First-principles data

compound	space group	case	theory	remark	result
C5 Ta2 Ti2 V1	R-3m	+1.5% biaxial strain in (0001), no Poisson relaxation	r2SCAN	doubtful	energy relative to the unstrained cell 10.33 meV/atom
ZnCdP2S6	-	sheet, -1% biaxial strain in its plane	PET-OMat-S (machine-learned potential)	-	energy relative to the unstrained cell 1.683 meV/atom; mean in-plane stress, positive in tension -0.842 N/m
Cl1 P1 Zn2	P3m1	under biaxial strain of +1.5% in the (0001) plane	PBEsol+D3(BJ)	-	energy relative to the unstrained cell 4.387 meV/atom; mean in-plane stress, positive in tension 2.208 GPa
rock salt silver chloride	-	under biaxial strain of +1.6% in the (111) plane	r2SCAN	-	energy relative to the unstrained cell 0.795 meV/atom; mean in-plane stress, positive in tension 0.440 GPa
O2 Pb1 Zn1	P4mm	+2.4% [110] uniaxial strain	LDA	doubtful: it includes the strain energy of another functional's geometry	energy relative to the unstrained cell 14.69 meV/atom
Li5NCl2	R-3m	-1.5% uniaxial strain along [1-100]	r2SCAN+D3(BJ)-ATM	-	energy relative to the unstrained cell 0.834 meV/atom; uniaxial stress, positive in tension -1.370 GPa
T′-Pr2CuO4	I4/mmm	-1% biaxial strain in the (001) plane	MACE-MPA-0 (machine-learned potential)	-	energy relative to the unstrained cell 2.857 meV/atom; mean in-plane stress, positive in tension -3.241 GPa
S1 Se1 W1	-	two-dimensional crystal, +1.6% equibiaxial in-plane strain	r2SCAN	-	energy relative to the unstrained cell 7.894 meV/atom; mean in-plane stress, positive in tension 2.605 N/m
Ba2SnTiO6	Fm-3m	+2% uniaxial strain along [001], other dimensions held	MACE-MPA-0 (machine-learned potential)	-	energy relative to the unstrained cell 4.043 meV/atom; uniaxial stress, positive in tension 4.527 GPa
Fe1 Ir1 P1	Amm2	under biaxial strain of -3% in the (001) plane	PET-OMat-S (machine-learned potential)	-	energy relative to the unstrained cell 16.38 meV/atom; mean in-plane stress, positive in tension -6.888 GPa
O4 Ti1 V1	Cm	+3% [010] uniaxial strain	MACE-MPA-0 (machine-learned potential)	-	energy relative to the unstrained cell 5.423 meV/atom; uniaxial stress, positive in tension 4.746 GPa
As1 Mn1 Ru1	P-62m	under biaxial strain of -3% in the (0001) plane	SevenNet-l3i5 (machine-learned potential)	-	energy relative to the unstrained cell 19.50 meV/atom; mean in-plane stress, positive in tension -7.966 GPa
Al1 In1 O6 Sc2	R3	under biaxial strain of +0.5% in the (0001) plane	PBEsol	doubtful: it includes the strain energy of another functional's geometry	energy relative to the unstrained cell -1.798 meV/atom
hexagonal boron nitride	-	uniaxially strained by +3.6% along [1-100], zero transverse strain	LDA	-	energy relative to the unstrained cell 30.42 meV/atom; uniaxial stress, positive in tension 30.57 GPa
Mo2 S3 Se1	P21/m	under biaxial strain of +2.4% in the (001) plane	GFN1-xTB (tight binding)	doubtful: it relaxed to a cell whose proportions differ from the given one's by over 8%	energy relative to the unstrained cell 11.36 meV/atom; mean in-plane stress, positive in tension 3.947 GPa
Co1 Ni1 O2	R-3m	uniaxially strained by +1.5% along [0001], zero transverse strain	rigid-ion Morse (force field)	-	energy relative to the unstrained cell 2.099 meV/atom; uniaxial stress, positive in tension 4.753 GPa
Ag1 O4 Sr2	I4/mmm	+0.5% [100] uniaxial strain	PBE	-	energy relative to the unstrained cell 0.163 meV/atom; uniaxial stress, positive in tension 0.883 GPa
α-tungsten disilicide	-	-2.25% [100] uniaxial strain	PET-OMAD-S (machine-learned potential)	-	energy relative to the unstrained cell 7.409 meV/atom; uniaxial stress, positive in tension -7.940 GPa
Si2GeSn	P3m1	+1.5% biaxial strain in the (0001) plane	PBE	-	energy relative to the unstrained cell 5.029 meV/atom; mean in-plane stress, positive in tension 2.158 GPa
NiO (nickel oxide)	R-3m	uniaxially strained by +2% along [11-20], zero transverse strain	PET-OMat-S (machine-learned potential)	-	energy relative to the unstrained cell 3.422 meV/atom; uniaxial stress, positive in tension 5.827 GPa
Mo1 S1 Se1	-	two-dimensional crystal, +2% equibiaxial in-plane strain	MACE-MPA-0 (machine-learned potential)	-	energy relative to the unstrained cell 11.08 meV/atom; mean in-plane stress, positive in tension 2.712 N/m
ScNbN2O	Cmmm	+2% uniaxial strain along [010]	PBE	-	energy relative to the unstrained cell 3.140 meV/atom; uniaxial stress, positive in tension 3.199 GPa
Pb2ZrTiO6	P4mm	-0.8% biaxial strain in the (001) plane	PET-OMAD-S+D3(BJ) (machine-learned potential)	-	energy relative to the unstrained cell 1.067 meV/atom; mean in-plane stress, positive in tension -1.623 GPa
WMo2S6	Cm	+1.5% uniaxial strain along [010], other dimensions held	PBE+D3(BJ)	-	energy relative to the unstrained cell 2.617 meV/atom; uniaxial stress, positive in tension 3.405 GPa
Al1 Fe1 La2 O6	I4/m	under biaxial strain of +3% in the (110) plane	MACE-MPA-0 (machine-learned potential)	-	energy relative to the unstrained cell 18.10 meV/atom; mean in-plane stress, positive in tension 8.084 GPa
ZrN (zirconium nitride)	P63/mmc	under biaxial strain of -0.5% in the (0001) plane	CHGNet 0.3.0 (machine-learned potential)	-	energy relative to the unstrained cell 0.879 meV/atom; mean in-plane stress, positive in tension -2.131 GPa
Mg3 O4 Zn1	R-3m	under biaxial strain of -0.75% in the (10-10) plane	PET-OMat-S+D3(BJ) (machine-learned potential)	-	energy relative to the unstrained cell 1.188 meV/atom; mean in-plane stress, positive in tension -2.740 GPa
Se1 Te3 W2	-	two-dimensional crystal, +3% in-plane uniaxial strain perpendicular to the shortest lattice vector	Stillinger-Weber (force field)	-	energy relative to the unstrained cell 8.893 meV/atom; uniaxial stress, positive in tension 2.663 N/m
Al1 Ga4 In1 P6	R3	under biaxial strain of -2% in the (0001) plane	r2SCAN+D3(BJ)	-	energy relative to the unstrained cell 11.05 meV/atom; mean in-plane stress, positive in tension -4.332 GPa
Sn5S3Se7	Cm	+0.8% biaxial strain in the (010) plane	PET-OMat-S+D3(BJ) (machine-learned potential)	-	energy relative to the unstrained cell 0.689 meV/atom; mean in-plane stress, positive in tension 0.579 GPa
R8 silicon	-	+0.5% [0001] uniaxial strain	PET-OMAD-S (machine-learned potential)	-	energy relative to the unstrained cell 0.229 meV/atom; uniaxial stress, positive in tension 0.822 GPa
galena (lead sulfide)	-	under +2.4% shear between [001] and [110]	r2SCAN+SOC	-	energy relative to the unstrained cell 0.959 meV/atom; shear stress 0.460 GPa